{"compound": "rhombohedral ZrHf2S6", "space_group": "R-3, rhombohedral", "system": "biaxially strained by +2% in the (0001) plane, cell otherwise fixed", "method": "vdW-DF-cx", "total energy per atom referenced to zero strain [meV per atom]": 9.217, "avg. in-plane stress (+ = tension) [GPa]": 3.292}
{"compound": "trigonal Cd2SeTe", "space_group": "P3m1, trigonal", "system": "+2.4% (0001) biaxial strain", "method": "PET-OMAD-S+D3(BJ) (machine-learned potential)", "total energy per atom referenced to zero strain [meV per atom]": 8.121, "avg. in-plane stress (+ = tension) [GPa]": 1.773}
{"compound": "layered perovskite TiLaKO4", "system": "+2% (001) biaxial strain", "method": "CHGNet 0.3.0 (machine-learned potential)", "total energy per atom referenced to zero strain [meV per atom]": 4.591, "avg. in-plane stress (+ = tension) [GPa]": 2.259}
{"compound": "GaAlSeS", "space_group": "P3m1", "system": "+1.2% biaxial strain in the (0001) plane", "method": "r2SCAN+D3(BJ)", "total energy per atom referenced to zero strain [meV per atom]": 2.703, "avg. in-plane stress (+ = tension) [GPa]": 1.580}
{"compound": "monoclinic SiGe", "space_group": "Cm, monoclinic", "system": "[010]–[001] shear strain: +3%", "method": "Tersoff (force field)", "total energy per atom referenced to zero strain [meV per atom]": 2.994, "shear stress [GPa]": 1.499}
{"compound": "orthorhombic GaIn2P3", "space_group": "Imm2, orthorhombic", "system": "-1.6% uniaxial deformation along [010]", "method": "PET-OMAD-S (machine-learned potential)", "total energy per atom referenced to zero strain [meV per atom]": 1.751, "uniaxial stress σ (positive in tension) [GPa]": -1.498}
{"compound": "WMoO6", "system": "sheet, +2% biaxial strain in its plane", "method": "PET-OMAD-S (machine-learned potential)", "total energy per atom referenced to zero strain [meV per atom]": 8.806, "mean normal membrane stress (tension positive) [N/m]": 3.707}
{"compound": "GaAlAsSb", "space_group": "R3m", "system": "-1.5% biaxial strain in the (0001) plane", "method": "PBE+D3(BJ)", "remark": "doubtful: it includes the strain energy of another functional's geometry", "total energy per atom referenced to zero strain [meV per atom]": 8.633}
{"compound": "hexagonal AlGaSc2O6", "space_group": "P-6m2, hexagonal", "system": "+0.8% uniaxial deformation along [0001]", "method": "SevenNet-l3i5 (machine-learned potential)", "total energy per atom referenced to zero strain [meV per atom]": 0.393, "uniaxial stress σ (positive in tension) [GPa]": 1.443}
{"compound": "BaPbZr2O6", "space_group": "P4/mmm", "system": "+1.6% uniaxial strain along [001]", "method": "PET-OMAD-S (machine-learned potential)", "total energy per atom referenced to zero strain [meV per atom]": 2.960, "uniaxial stress σ (positive in tension) [GPa]": 4.046}
{"compound": "tetragonal GaPb2SbO6", "space_group": "P4/mmm, tetragonal", "system": "-1% (100) biaxial strain", "method": "PBEsol", "total energy per atom referenced to zero strain [meV per atom]": 2.478, "avg. in-plane stress (+ = tension) [GPa]": -3.248}
{"compound": "orthorhombic ZrHf3N2", "space_group": "Amm2, orthorhombic", "system": "biaxially strained by -3% in the (001) plane, cell otherwise fixed", "method": "PET-OMAD-S (machine-learned potential)", "total energy per atom referenced to zero strain [meV per atom]": 42.20, "avg. in-plane stress (+ = tension) [GPa]": -15.67}